Compound  Space group  Theory  Remark  E_f [eV/atom]
BaYSi4  P6/mmm  r²SCAN  -  -0.48
MgTaRh2  Fm-3m  RPA@r2SCAN  doubtful: it includes the strain energy of another functional's geometry  -0.54
TiNiCuAl  P-3m1  vdW-DF2  doubtful: it includes the strain energy of another functional's geometry  -0.36
Pb4SnSe2Te3  R-3m  PBEsol  -  -0.41
Ag8Al  C2/m  BLYP  doubtful: it includes the strain energy of another functional's geometry  0.05
LaYBi2  P4/mmm  PET-OMat-S (machine-learned potential)  -  -0.94
ThSi2-type YSi2  I41/amd  HSE06  -  -0.57
WHf4C5  R3m  PET-OMAD-S (machine-learned potential)  -  -0.16
MgGa2GeO6  R-3  PBEsol  -  -2.07
Gd2Cu2In  P4/mbm  PBEsol  -  -0.39
Ti4RuNiAl6  Imm2  OFR2  doubtful: it includes the strain energy of another functional's geometry  -0.47
Ir2Ga5  C2/c  r²SCAN  -  -0.43
Sr2ZrSnO6  Pmm2  r2SCAN+rVV10  doubtful: it includes the strain energy of another functional's geometry  -3.09
Zn3Mg3Se5Te  C2/m  PET-MAD-S 1.6 (machine-learned potential)  -  -0.92
HfZrS3Se  Cm  rev-vdW-DF2  -  -1.63
Sn3PtS8  P-3m1  HSE06+D3(BJ)  doubtful: it includes the strain energy of another functional's geometry  -0.56